CaCu2SiTe4 (I-42m) / DFT (LDA) / calculated minimum direct energy gap 1.240 eV
Ga2S2Te (I4_1md) / r²SCAN50 / calculated minimum direct energy gap 5.607 eV
AlBNP (Pmc21), +3% biaxial strain in the (100) plane, other dimensions held / hybrid DFT (HSE06) / calculated minimum direct energy gap 1.800 eV
In3AsS3 (Cm) / DFT (LDA) (remark: doubtful: the gap is so narrow that the bands may be crossed or inverted) / calculated minimum direct energy gap 0.173 eV